Calculated properties

compound & symmetry & theory & net spin moment [μB per atom] \\
\hline
Cs2Ag2CdAs2 & C2/m & r²SCAN+rVV10 & 0.0 \\
ZnV$_{2}$Si$_{3}$ & P-1 & r²SCAN & 0.0 \\